Q: What does DFT-HSE06 give for AlGeTe₃ (101̄1) [#162] (Te termination above Al, from the bulk band edges)?
A: The ionization potential (IP) is 5.76 eV.

Task: estimate the DFT-HSE06 result for HfZrS₆ (001) [#6] (2 S termination above Zr, from the bulk band edges).
Answer: ionization potential (IP) 6.43 eV

Q: What does DFT-HSE06 give for Sc₂Zr₂O₇ (110) [#12] (O termination above O and Sc, from the bulk band edges)?
A: The ionization potential (IP) is 8.49 eV.

Task: estimate the DFT-HSE06 result for Ge₅Te₄S (010) [#44] (GeTe termination above GeTe, from the bulk band edges).
Answer: ionization potential (IP) 4.41 eV